Computed values

When a zero-bias junction of w-Zn0.67Mg0.33O(0001) with N-terminated TaN(111) on both sides (film thickness: 8 cation planes, alloy order: zigzag minority-cation chains, electrodes: rock-salt TaN strained to the film, interfaces: abrupt, single domain, plane order: tail to head of P) is calculated with r2SCAN+rVV10 (remark: not checked against measurements; an electrode reconstructed), the polar cation–anion offset (out of plane, cation plane no. 7) is 0.62 angstrom and the polar cation–anion offset (out of plane, cation plane no. 8) is 0.63 angstrom.